With HSE06 on r²SCAN+rVV10 geometries, we obtain for a vacuum-separated HfO2 (001) slab containing 2 cation layers and constructed from the monoclinic structure (space group P21/c) (with 2 × (O replaced by 2 F) on each face per 26 Å² cell) (remark: not checked against measurements; the k-mesh can miss a band edge) an ionisation energy (mean of both faces) of 10.61 eV, an average electron affinity (EA) of the top and bottom surfaces of 3.62 eV and a calculated VBM–CBM gap (counting any surface states) of 6.99 eV.
With HSE06, we obtain for a substitutional Pd impurity at the Zr site (PdZr) in polar orthorhombic zirconium dioxide a r_min(Pd–O), charge state q = -4 of 2.05 Å and a distance of the Pd atom from the lattice site, charge -4 of 1.19 Å.
With RPBE on rescaled r²SCAN geometries, we obtain for an isolated [100] nanowire with a diameter of 1.64 nm, made of tetragonal tantalum arsenide (TaAs) [#109] (42 atoms per repeat, as Ta21As21, 300 K, current along the wire) (remark: not checked against measurements; partly reconstructed from the ideal cut; functionals differ widely on its moments; its moments gain little, and may vanish with more k-points; the k-mesh may miscount a channel) a ballistic Landauer conductance of 4.61 G₀, a specific ballistic conductance Gb/A of 0.165 ×10¹⁵ S/m², a (G_bal/A)/(G_bal/A)_bulk of 4.08, a ratio of electrical conductivity to that of the bulk for a common constant relaxation time of 1.26 and a majority-spin fraction of the ballistic conductance of 50 %.
Calculations on the polar Pca2₁ phase of Hf0.5Zr0.5O2 with 6.25 cat.% Gd and compensating vacancies on 1.56% of O sites ((001) film at +2% biaxial strain, one quasi-random Hf15Zr15Gd2O63 cell, single domain, axis 1 the long one and 3 along the polarization as counted from fluorite) with r²SCAN+rVV10 (remark: not checked against measurements) yield a piezoelectric tensor element e33 of -2.07 C/m2, a piezoelectric tensor element e31 of -2.70 C/m2, a piezoelectric tensor element e32 of -1.94 C/m2, a piezoelectric tensor element e15 of -0.52 C/m2 and a piezoelectric tensor element e24 of 0.46 C/m2.
Calculations on the gas-phase dissociative electron attachment e⁻ + GeCl3(StBu) → GeCl3⁻ + StBu with PBE0-D3(BJ)//ωB97X-D3(BJ) (remark: not checked against measurements) yield a minimum energy thermochemically required for the reaction at 0 K of -0.71 eV.
Calculations on oxygen vacancy in amorphous In–Ga–Zn–O (In:Ga:Zn = 1:1:4) (156-atom sample no. 2, Fermi level at the conduction band minimum, against ½O2) with HSE06 (remark: a learned potential made the glass; not checked against measurements; corrected for the glass's own relaxation) yield a sum of the lowest formation energy and the long-range migration barrier, charge +2 of 3.52 eV.
With rev-vdW-DF2//r²SCAN+rVV10, we obtain for the reaction O-H* + SiMe3(OEt) → O-SiMe3* + EtOH (first ligand exchange) on α-cristobalite SiO2(101) with 4.9 single silanols per nm² (1.63 nm² cell) (remark: r2SCAN+rVV10 missed its lab check on barriers) an Ea from the adsorbed state of 1.27 eV, a relative energy of the transition state (zero = separated reactants) of 0.45 eV, a ΔE‡_rev (adsorbed products) of 1.67 eV and an overall energy barrier including desorption (largest rise from any state to a later one) of 1.27 eV.
With r²SCAN+rVV10//rev-vdW-DF2, we obtain for the reaction CH3O* → CH3* + O* on Si-terminated CoSi2(111) (remark: not checked against measurements) a ΔE_rxn (species adsorbed separately) of -0.44 eV.
Calculations on the Zr-vacancy pair (ZrAl–VN) in wurtzite aluminum nitride [#186] (in its lowest form at each charge) with r2SCAN (remark: not checked against measurements) yield a relaxation volume for q = +1, EF at the VBM of 5.9 Å^3, a V_rel (q = +1, EF = CBM) of 12.7 Å^3, a gradient of formation energy against tensile biaxial strain, (001) plane, charge +1, p-type limit (EF at VBM) of -44 meV/%, a minimum ∂E_form/∂ε over orientations, uniaxial tension along [100] with lateral relaxation, charge state +1, Fermi level at Ev of -28 meV/% and a max ∂E_form/∂ε for [100] uniaxial stress, tension positive, maximum taken over orientations, charge state q = +1, εF = VBM of 9 meV/%.
Calculations on H interstitial in amorphous In-Ga-Zn-O (In:Ga:Zn = 2:1:1) (mean over 4 sites with 1 In + 1 Ga + 1 Zn around the hydroxyl's O, Fermi level at the conduction band minimum, against ½H2) with HSE06 (remark: a learned potential made the glass; not checked against measurements) yield a charged-state formation energy (q = +1) of -0.92 eV.
Calculations on a near-interface oxygen vacancy at Al2O3/4H-SiC(0001) (2.2 Å into the amorphous Al2O3 from interface 2, the C face, (000-1), of 4H-SiC against Al2O3, at a site bonded to 3 Al) with HSE06 (remark: one site in one model; includes a wider rearrangement of the stack; not converged with the cell's size; a lower structure may be missing; this method missed its lab check; includes rebonding) yield a 1D configuration coordinate offset ΔQ, charge states +2/0 of 11.2 amu^½ Å.
With DD-PBE0, we obtain for an interstitial O2 molecule in amorphous In-Ga-Zn oxide (In:Ga:Zn = 10:1:1) (Fermi level at the conduction band minimum, against O2 gas) (remark: a learned potential made the glass; not checked against measurements, and a related check on crystals missed; without dispersion) a site-to-site spread (1σ) in formation energy next to voids for charge state 0 of 0.43 eV, a site-to-site spread (1σ) in formation energy next to voids for charge state -1 of 0.21 eV and a site-to-site spread (1σ) in formation energy next to voids for charge state -2 of 0.32 eV.
With PBE0-D3(BJ)//ωB97X-D3(BJ), we obtain for the gas-phase dissociative electron attachment e⁻ + Mo(NtBu)2Br2 → Mo(NtBu)Br2⁻ + NtBu (remark: not checked against measurements; the double hybrid and the other functionals disagree; a ground state's spin is unsure) a minimum energy thermochemically required for the reaction at 0 K of 2.72 eV.
With PW6B95-D3(BJ)//ωB97X-D3(BJ), we obtain for the product complex of the gas-phase silylation ScCp3 + SiH4 → Sc(SiH3)Cp2 + CpH (singlet) (remark: not checked against measurements) a relative enthalpy at 298 K (vs. separated reactants) of 54.2 kJ/mol.
With HSE06-D3(BJ)//r²SCAN+rVV10 with a ωB97M-V cluster correction, we obtain for the etch step (*Si)2(*SiH)SiF + HF(g) + H2O(g) → (*Si)2SiF2 + *SiH2 + H2O(g) (HF breaking the Si-Si dimer bond, with H2O as the proton's relay; biaxially strained by +2%) on (2×1) Si(100) with one hydrogen atom chemisorbed on each atom of the surface dimers (1.23 nm² cell) (remark: r2SCAN+rVV10 missed its lab check on barriers; a higher saddle may lie on the way; the saddle covers only part of the step) an Ea (from the adsorbed state) of 1.03 eV, a transition state energy ETS referenced to the free reactants of 0.29 eV and a ΔE‡_rev (adsorbed products → TS) of 2.16 eV.
Calculations on gaseous MoSCl⁻ (quintet, anion of: chlorosulfidomolybdenum) with PBE0-D3(BJ)//ωB97X-D3(BJ) (remark: the singlet is spin-contaminated, so the true gap may differ much) yield an electronic energy of the S = 0 state relative to the S = 2 state of 0.81 eV.